Computed values

clean Mo(110) vs. amorphous SiO2 with 4.1 OH/nm², initial uptake of MoCl5 after the inhibitor 1-hexyne (100 Pa; a full layer wherever it stays), partial pressure of the precursor: 10 Pa
functional: transition-state theory on r2SCAN+rVV10 (no better than guessing on published processes)
remark: this method missed its lab check on sticking probabilities; first steps on ideal surfaces, not a film's selectivity; one patch of a glass that a learned potential made; the slab has a lower form; this approach missed its lab check on selectivity; uptake on Mo(110) may be too low; uptake on SiO2 may be too low
log10 of the relative uptake rate on Mo(110) versus SiO2 at 250 °C: -24.8
log10 of the relative uptake rate on Mo(110) versus SiO2 at 400 °C: -19.4
log10 of the relative uptake rate on Mo(110) versus SiO2 at 550 °C: -16.0